{"compound": "ZrAuSb", "space_group": "Pnma", "method": "r2SCAN meta-GGA", "remark": "without LO-TO splitting", "top zone-centre optical mode [cm⁻¹]": 184}
{"compound": "RbAlS2", "space_group": "Immm", "method": "DFT-LDA", "remark": "doubtful", "effective mass of electrons [m_e]": 0.30}